First-principles data

With DFT (PBEsol), we obtain for the band of the symmetric C-H stretch of CH3 bonded to Si (12 modes per cell) on α-cristobalite SiO₂(101) surface with 2.4 trimethylsiloxy and 2.4 OH groups per nm² (1.6 nm² per periodic cell) (remark: one of several forms of this termination) a mean length of the stretching bonds of 1.104 Å.